| crystal | symmetry | system | theory | remark | result | measured |
|---|---|---|---|---|---|---|
| Ta2AsP | No. 44 | - | MACE-MPA-0 (machine-learned potential) | - | bulk modulus 202 GPa | - |
| In4AlGaN6 (indium aluminum gallium nitride) | No. 8 | - | PBE | - | volume 14.3 Å³ per atom | - |
| In2SeS | No. 8 | - | vdW-DF-cx | - | mean electron mass 0.10 electron masses | - |
| B2 TiOs | No. 221 | - | r2SCAN | - | density of states within about 0.4 eV of the Fermi level 0.171 states/eV per atom | - |
| CSi3 | No. 11 | - | LDA | - | volume 14.7 Å³ per atom | - |
| InSbSTe2 | No. 160 | Se_Te defect (next to 3 Sb), 1 in every 14 substituted | LDA | doubtful: it includes the strain energy of another functional's geometry | substitution energy -0.14 eV | - |
| intermetallic FeCo2Pd3 | No. 8 | - | PBEsol | - | net moment 1.26 μB per atom | - |
| wurtzite MgSe | P63mc | - | revTPSS | doubtful: it includes the strain energy of another functional's geometry | energy of formation -1.32 eV per atom | MgSe (phase not stated): formation enthalpy = -65.2 kcal/mol (298 K) |
| intermetallic TiNbRu4Al2 | No. 166 | Zn_Al defect, 25% Zn-doped | PBEsol | doubtful | density of states within about 0.4 eV of the Fermi level 0.576 states/eV per atom | - |
| (11-20) CdSiNSb surface | No. 156 | t_film = 3.9 Å | HSE06 | - | electron affinity 3.02 eV | - |
| (11-20) Al4P2AsSb surface | No. 160 | t_film = 4.1 Å | HSE06 | - | computed smallest direct gap 2.645 eV | - |
| Sc3In2N5 (scandium indium nitride) | No. 12 | - | PBEsol | - | lowest optical phonon at the zone centre (negative if imaginary) 130.5 cm⁻¹ | - |